DFT (r2SCAN) gives IrLaP (I41md, tetragonal) a product of resistivity and electron mean free path along the least favourable axis of 26.0 ×10⁻¹⁶ Ω m².
DFT (r2SCAN) predicts that Sc4PTe2S (P2/m) has a product of resistivity and electron mean free path along the least favourable axis of 54.5 ×10⁻¹⁶ Ω m².